{"formula": "Y2MnNi4Ge3", "sg": "P-4m2", "xc": "r2SCAN meta-GGA", "mean Bader charge on yttrium atoms [e]": 1.75, "mean Bader charge on manganese atoms [e]": 0.45, "mean Bader charge on nickel atoms [e]": -0.61, "mean Bader charge on germanium atoms [e]": -0.50}
{"formula": "Mn2Pd3Au4", "sg": "C2/m", "xc": "r2SCAN meta-GGA", "mean Bader charge on manganese atoms [e]": 1.05, "mean Bader charge on palladium atoms [e]": -0.20, "mean Bader charge on gold atoms [e]": -0.38}
{"formula": "Fr2PS5", "sg": "No. 2", "xc": "r²SCAN+rVV10", "mean Bader charge on francium atoms [e]": 0.84, "mean Bader charge on phosphorus atoms [e]": 1.65, "mean Bader charge on sulfur atoms [e]": -0.67}
{"formula": "Al4SnTe7", "sg": "No. 31", "xc": "r²SCAN+rVV10", "mean Bader charge on aluminum atoms [e]": 1.98, "mean Bader charge on tin atoms [e]": 0.71, "mean Bader charge on tellurium atoms [e]": -1.23}
{"formula": "MgPo2Zn", "sg": "No. 122", "xc": "r²SCAN+rVV10", "mean Bader charge on magnesium atoms [e]": 1.56, "mean Bader charge on zinc atoms [e]": 0.50, "mean Bader charge on polonium atoms [e]": -1.03}
{"formula": "Al3FeNi2", "sg": "No. 123", "xc": "r2SCAN meta-GGA", "mean Bader charge on iron atoms [e]": -2.06, "mean Bader charge on nickel atoms [e]": -1.75, "mean Bader charge on aluminum atoms [e]": 1.86}
{"formula": "AgPtRhSn", "sg": "No. 216", "xc": "r2SCAN meta-GGA", "mean Bader charge on rhodium atoms [e]": -0.34, "mean Bader charge on platinum atoms [e]": -0.70, "mean Bader charge on silver atoms [e]": 0.13, "mean Bader charge on tin atoms [e]": 0.91}
{"formula": "Ca2CuF2O10Te4", "sg": "No. 2", "xc": "r²SCAN+U", "mean Bader charge on calcium atoms [e]": 1.65, "mean Bader charge on copper atoms [e]": 1.22, "mean Bader charge on tellurium atoms [e]": 2.37, "mean Bader charge on oxygen atoms [e]": -1.25, "mean Bader charge on fluorine atoms [e]": -0.77}
{"formula": "LiNbF6 (lithium hexafluoroniobate)", "sg": "No. 148", "xc": "r2SCAN meta-GGA", "mean Bader charge on lithium atoms [e]": 0.93, "mean Bader charge on niobium atoms [e]": 3.18, "mean Bader charge on fluorine atoms [e]": -0.69}
{"formula": "AgPS3", "sg": "P42/mnm", "xc": "r²SCAN+rVV10", "mean Bader charge on silver atoms [e]": 0.45, "mean Bader charge on phosphorus atoms [e]": 1.57, "mean Bader charge on sulfur atoms [e]": -0.67}
{"formula": "CoCu2O7Sr2Y", "sg": "No. 46", "xc": "r²SCAN+U", "mean Bader charge on strontium atoms [e]": 1.61, "mean Bader charge on yttrium atoms [e]": 2.23, "mean Bader charge on copper atoms [e]": 1.09, "mean Bader charge on cobalt atoms [e]": 1.54, "mean Bader charge on oxygen atoms [e]": -1.31}
{"formula": "C17H15BrO", "sg": "No. 5", "xc": "r²SCAN+rVV10", "mean Bader charge on carbon atoms [e]": 0.03, "mean Bader charge on hydrogen atoms [e]": 0.05, "mean Bader charge on oxygen atoms [e]": -1.22, "mean Bader charge on bromine atoms [e]": -0.10}
{"formula": "glauberite (sodium calcium sulfate)", "xc": "r2SCAN meta-GGA", "mean Bader charge on sodium atoms [e]": 0.91, "mean Bader charge on calcium atoms [e]": 1.69, "mean Bader charge on sulfur atoms [e]": 4.08, "mean Bader charge on oxygen atoms [e]": -1.46}
{"formula": "Ba2O3Zr", "sg": "No. 71", "xc": "r2SCAN meta-GGA", "mean Bader charge on barium atoms [e]": 1.39, "mean Bader charge on zirconium atoms [e]": 1.54, "mean Bader charge on oxygen atoms [e]": -1.44}
{"formula": "C10H10F4N3NbO", "sg": "No. 9", "xc": "r²SCAN+rVV10", "mean Bader charge on niobium atoms [e]": 3.03, "mean Bader charge on carbon atoms [e]": 0.30, "mean Bader charge on oxygen atoms [e]": -1.11, "mean Bader charge on nitrogen atoms [e]": -1.35, "mean Bader charge on hydrogen atoms [e]": 0.20, "mean Bader charge on fluorine atoms [e]": -0.71}
{"formula": "CoCrMnO4", "sg": "No. 74", "xc": "r²SCAN+U", "mean Bader charge on cobalt atoms [e]": 1.51, "mean Bader charge on manganese atoms [e]": 1.51, "mean Bader charge on chromium atoms [e]": 1.85, "mean Bader charge on oxygen atoms [e]": -1.22}
{"formula": "MgAs2S4", "sg": "C2/m", "xc": "r²SCAN+rVV10", "mean Bader charge on magnesium atoms [e]": 1.70, "mean Bader charge on arsenic atoms [e]": 0.79, "mean Bader charge on sulfur atoms [e]": -0.82}
{"formula": "Ba3Te2Se", "sg": "P-3m1", "xc": "r²SCAN+rVV10", "mean Bader charge on barium atoms [e]": 1.42, "mean Bader charge on tellurium atoms [e]": -1.40, "mean Bader charge on selenium atoms [e]": -1.46}
{"formula": "AlMg3Pt2Y3", "sg": "No. 189", "xc": "r2SCAN meta-GGA", "mean Bader charge on yttrium atoms [e]": 1.62, "mean Bader charge on magnesium atoms [e]": 1.38, "mean Bader charge on platinum atoms [e]": -2.97, "mean Bader charge on aluminum atoms [e]": -3.06}
{"formula": "pyrite-type rhodium disulfide", "xc": "r2SCAN meta-GGA", "mean Bader charge on rhodium atoms [e]": 0.48, "mean Bader charge on sulfur atoms [e]": -0.24}
{"formula": "CoPt3Si4Zr2", "sg": "No. 115", "xc": "r2SCAN meta-GGA", "mean Bader charge on zirconium atoms [e]": 1.74, "mean Bader charge on cobalt atoms [e]": -0.22, "mean Bader charge on platinum atoms [e]": -2.20, "mean Bader charge on silicon atoms [e]": 0.83}
{"formula": "As2Rh3Sr3", "sg": "No. 62", "xc": "r2SCAN meta-GGA", "mean Bader charge on strontium atoms [e]": 1.31, "mean Bader charge on rhodium atoms [e]": -0.90, "mean Bader charge on arsenic atoms [e]": -0.62}
{"formula": "Al2Ni8Sn", "sg": "No. 12", "xc": "r2SCAN meta-GGA", "mean Bader charge on nickel atoms [e]": -0.55, "mean Bader charge on aluminum atoms [e]": 1.96, "mean Bader charge on tin atoms [e]": 0.51}
{"formula": "Al3Co2Ti", "sg": "No. 123", "xc": "r2SCAN meta-GGA", "mean Bader charge on titanium atoms [e]": 0.73, "mean Bader charge on cobalt atoms [e]": -2.23, "mean Bader charge on aluminum atoms [e]": 1.24}